DFT results

Calculations on one Pt atom on free-standing monolayer GaS with one S vacancy in the upper face with HSE06+rVV10 on r2SCAN+rVV10 geometries (remark: the same calculation in r2SCAN+rVV10 missed its lab check; the path crosses beside the opening) yield a transition-state energy relative to the isolated atom, for passage through the sheet of -2.71 eV and a transition-state energy for passing through the sheet, relative to an adatom on the pristine sheet of 0.66 eV. Calculations on the aqueous oxidation of the Si-C bond of Si(OH)3-CH2SiH3 (a cluster model of SiC or SiCO) by peracetic acid (3 further explicit waters, etchant at 1 mol/L, an alternative to the lowest path found, multistep oxidation) with PBE0-D3(BJ)/SMD//B3LYP-D4 (remark: this method missed its lab check) yield a Gibbs free energy of activation ΔG‡ at 25 °C for the greatest climb from the reactants or any previously reached minimum of 136.3 kJ mol⁻¹. With r2SCAN (VASP), we obtain for Al_Si at the (111) CTB in Si [Fd-3m] (charge -1, relative to its site in the bulk) (remark: not checked against measurements) an E_site at d = 1.2 Å from the fault center (hexagonal layer) of -0.025 eV, a segregation energy in a cubic-stacked layer 2.0 Å from the fault centre of -0.017 eV, a segregation energy in a cubic-stacked layer 4.3 Å from the fault centre of -0.003 eV, a segregation energy in a cubic-stacked layer 5.1 Å from the fault centre of 0.004 eV and a segregation energy in a cubic-stacked layer 7.5 Å from the fault centre of -0.001 eV. With r2SCAN-D4//PBE0-D3(BJ), we obtain for the gas-phase reaction WCl5(py) → WCl5 + pyridine (py: pyridine) (remark: this method missed its lab check; spin-orbit coupling is treated only roughly) a bond dissociation enthalpy at 298 K of 118.5 kJ mol⁻¹.